Calculated properties

Within r²SCAN, orthorhombic AlInGa6Sb6As2 (Imm2) is found to have a mass per unit volume of 5.300 g/cm³, a mean nearest-neighbor separation of 2.594 Å, a cell length a of 8.605 Å, a b-axis lattice constant of 8.609 Å, a unit cell dimension c of 12.18 Å and an average distance from In to its 4 nearest neighbors of 2.731 Å.
A (110)-oriented surface of tetragonal CoRu (P4/mmm) (10.8 Å thick film) was studied in r²SCAN+rVV10, where its theoretical electronic band gap equals 0.00 eV.
Within GLLB-SC, an atomically thin sheet of monoclinic W2MoS5Te (Cm) (1 monolayer) is found to have an average electron effective mass of 0.45 mₑ.
A neutral tin-on-silicon antisite (Sn_Si) (site 1 of 7) in triclinic SnGe4Si7 (P1) (24-atom supercell, elemental reference states) was studied in r²SCAN, where its formation energy equals 0.53 eV.
Within GGA-PBEsol, the (11-20) surface of Si2CGe (P3m1) (8.6 Å film) is found to have a work function of 4.37 eV.
The (11-20) surface of wurtzite AlP (P63mc) (13.5 Å film) was studied in LDA, where its electron affinity equals 4.25 eV.
An atomically thin sheet of trigonal TlGaSSe (P3m1) (2-layer) was studied in HSE06@PBE (remark: doubtful), where its ionization energy equals 5.29 eV.
Within GGA-PBEsol, fluorine on the oxygen site (F_O) in rutile-type ruthenia (with 25% fluorine) is found to have a DOS near EF (about ±0.4 eV) of 0.512 states/eV per atom.
An atomically thin sheet of α-divanadium pentoxide (1 monolayer) was studied in PBE+D3(BJ), where its cleaving energy equals 0.41 J/m2.
A (110)-oriented surface of fcc lanthanum(III) hydride (9.7 Å thick film) was studied in r²SCAN, where its γ_surf equals 0.85 J/m2.
An atomically thin sheet of hexagonal WS2 (tungsten(IV) sulfide) (P63/mmc) (1 monolayer) was studied in PET-OMAD-S+D3(BJ) (machine-learned potential), where its cleaving energy equals 0.91 J/m2.
Within GGA-PBEsol, antimony on the silicon site (Sb_Si) in trigonal Sn2Ge5Si (P3m1) (site fraction 1/4) is found to have a theoretical occupied-unoccupied gap of 0.000 eV.
Within GGA-PBE, a neutral missing tin atom (V_Sn) in rhombohedral Rb2Sn2O3 (R-3m) (28-atom simulation cell) (remark: doubtful: the moment doesn't fit the electron count, so bands are partly filled on this k-mesh) is found to have a total spin magnetic moment of the cell of 1 Bohr magnetons and a highest spin magnetic moment among all atomic sites of 0.065 Bohr magnetons.
A neutral missing molybdenum atom (V_Mo) (next to 3 S and 3 Se) in orthorhombic Mo2S3Se (Pmn21) (24-atom simulation cell) was studied in PBE+D3(BJ), where its average outward relaxation of the first-neighbor shell around the defect equals -0.058 Å and its maximum host-atom displacement equals 0.436 Å.
Within GGA-PBEsol, Na4Pd3AuPb4 (C222) is found to have an average distance from Pd to its 10 nearest neighbors of 2.911 Å.
Within rev-vdW-DF2, a neutral sulfur-on-selenium antisite (S_Se) (site 1 of 3) in triclinic Sb4SSe3Te2 (P1) (30-atom simulation cell) is found to have an average outward relaxation of the first-neighbor shell around the defect of -0.036 Å and a maximum host-atom displacement of 0.053 Å.
The (010) surface of Ge2Sc2SeTe4 (Cm) (11.5 Å film) was studied in GGA-PBEsol, where its electron affinity equals 3.95 eV.
Within MACE-MPA-0 (machine-learned potential), SnGe (F-43m) is found to have a cell volume per atom of 28.5 Å³/atom.
A (100)-oriented surface of orthorhombic InAl2P3 (Imm2) (7.9 Å thick film) was studied in HSE06@PBE, where its electron affinity equals 3.83 eV.
A (10-10)-oriented surface of trigonal TiNb2CN2 (P-3m1) (10.7 Å thick film) was studied in GGA-PBE, where its γ_surf equals 2.30 J/m2.
Within optB88-vdW, a neutral Ru vacancy in RuCuAl4 (P4/mmm) (24-atom cell, from the pure elements) (remark: doubtful: it includes the strain energy of another functional's geometry) is found to have a formation energy of 2.32 eV.
Within MACE-MPA-0 (machine-learned potential), a (010)-oriented surface of orthorhombic GaBO2S (Ima2) (13.5 Å thick film) is found to have a γ_surf of 0.28 J/m2.
A (11-20)-oriented surface of trigonal InAlN2 (P3m1) (6.7 Å thick film) was studied in GGA-PBE, where its ionization energy equals 5.40 eV.
The (100) surface of NbPSe (Immm) (6.9 Å film) was studied in r²SCAN, where its work function equals 4.87 eV.
A neutral silicon-on-phosphorus antisite (Si_P) in chalcopyrite magnesium silicon diphosphide (32-atom simulation cell) was studied in GGA-PBE, where its average outward relaxation of the first-neighbor shell around the defect equals 0.077 Å and its maximum host-atom displacement equals 0.136 Å.
Ge2BiSbS5 (Cm) was studied in GGA-PBEsol, where its theoretical electronic band gap equals 0.19 eV.
Within LDA, a (100)-oriented surface of orthorhombic magnesium silicon nitride (Pna21) (5.3 Å thick film) is found to have an ionization energy of 5.12 eV.
A neutral bismuth-on-palladium antisite (Bi_Pd) in tetragonal Bi2Pd (27-atom supercell at -1.2% equibiaxial strain parallel to (001), Bi-rich growth conditions) was studied in SevenNet-0 (machine-learned potential) (remark: doubtful: it includes the strain energy of another functional's geometry), where its formation energy equals 1.69 eV.
A neutral niobium-on-vanadium antisite (Nb_V) in trigonal TaNbVN3 (P3m1) (24-atom supercell, elemental reference states) was studied in LDA (remark: doubtful), where its formation energy equals -0.11 eV.
Within LDA, a (110)-oriented surface of tetragonal Sr2SeS (P4/mmm) (6.2 Å thick film) is found to have an electron affinity of 1.72 eV.
A neutral Cu vacancy in 2H-CuAlO2 (P63/mmc) (32-atom cell) was studied in GGA-PBE, where its average outward relaxation of the first-neighbor shell around the defect equals 0.049 Å and its maximum host-atom displacement equals 0.049 Å.
Within GGA-PBEsol, a neutral S vacancy (next to 3 W) in a sheet of W2MoS6 (27-atom cell) is found to have an ionization energy of 5.78 eV.